NiAs-type ZrTe (11-20) (3.7 Å thin film) was studied in DFT-PBE, where its E_surf equals 0.73 J/m2.

RhCo (10-10) (R-3m) (5.3 Å thin film) was studied in DFT-PBEsol (remark: doubtful: it includes the strain energy of another functional's geometry), where its E_surf equals 2.83 J/m2.

GaAlNAs (11-20) (P3m1) (5.4 Å thin film) was studied in SevenNet-l3i5 (machine-learned potential), where its E_surf equals 0.31 J/m2.

zincblende CdSe (110) (F-43m) (4.3 Å thin film) was studied in DFT-r2SCAN, where its E_surf equals 0.31 J/m2.

Within DFT-PBE, Al₂AsSb (11-20) (P3m1) (4.2 Å thin film) is found to have an E_surf of 0.44 J/m2.

Ga₃PAs₂ (010) (Imm2) (18.0 Å thin film) was studied in DFT-PBE, where its E_surf equals 0.57 J/m2.

The (11-20) surface of AgInSSe (R3m) (7.7 Å film) was studied in DFT (LDA) (remark: doubtful: it includes the strain energy of another functional's geometry), where its E_surf equals 0.49 J/m2.

Within DFT-PBEsol, ferroelectric NaNO₂ (100) (5.3 Å thin film) is found to have an E_surf of 0.21 J/m2.

Within DFT-PBEsol, Sn (001) (Cmce) (6.5 Å thin film) (remark: doubtful: it includes the strain energy of another functional's geometry) is found to have an E_surf of 0.44 J/m2. Experiment gives Sn (I41/amd) a mean surface energy of 0.68 J/m² (at the melting point).

Within EAM (force field), PtCu₂ (11-20) (P-3m1) (5.4 Å thin film) is found to have an E_surf of 2.31 J/m2.

Within DFT-PBE, the (11-20) surface of In3As2Sb (P3m1) (8.8 Å film) (remark: doubtful: it includes the strain energy of another functional's geometry) is found to have an E_surf of 0.39 J/m2.

Within DFT-PBEsol, PdNiSi₂ (100) (P2₁) (9.0 Å thin film) is found to have an E_surf of 1.12 J/m2.

Ni₂CuAl₃ (010) (Cmmm) (18.4 Å thin film) was studied in DFT-PBEsol, where its E_surf equals 1.73 J/m2.

CoNiSi₂ (010) (Pmc2₁) (5.8 Å thin film) was studied in SevenNet-0 (machine-learned potential), where its E_surf equals 2.83 J/m2.

Within DFT-PBE, CoNiAl₂ (110) (P4/mmm) (4.1 Å thin film) is found to have an E_surf of 1.88 J/m2.

Within rev-vdW-DF2, PtPd (110) (I4₁/amd) (9.8 Å thin film) (remark: doubtful: it includes the strain energy of another functional's geometry) is found to have an E_surf of 2.19 J/m2.

Within DFT-PBEsol, a (110) slab of galena (PbS) (Fm-3m) (8.5 Å thin film) (remark: doubtful: it includes the strain energy of another functional's geometry) is found to have an E_surf of 0.35 J/m2.

3R-CuRhO₂ (10-10) (3.6 Å thin film) was studied in DFT-PBEsol (remark: doubtful: it includes the strain energy of another functional's geometry), where its E_surf equals 1.15 J/m2.

Within DFT-PBE, KLuS₂ (11-20) (R-3m) (4.0 Å thin film) is found to have an E_surf of 0.45 J/m2.

rocksalt LiH (110) (18.3 Å thin film) was studied in PET-OMat-S (machine-learned potential), where its E_surf equals 0.73 J/m2.

Within DFT (LDA), CsMn₂P₂ (101) (I4/mmm) (11.1 Å thin film) (remark: doubtful: it includes the strain energy of another functional's geometry) is found to have an E_surf of 1.03 J/m2.

WC-type NbN (11-20) (8.9 Å thin film) was studied in PET-MAD-S 1.6 (machine-learned potential), where its E_surf equals 3.31 J/m2.

Within optB86b-vdW, Zr₆CN₅ (100) (C2/m) (14.7 Å thin film) (remark: doubtful: it includes the strain energy of another functional's geometry) is found to have an E_surf of 2.87 J/m2.

Within PET-MAD-S 1.6 (machine-learned potential), zincblende InBi (110) (19.4 Å thin film) is found to have an E_surf of 0.36 J/m2.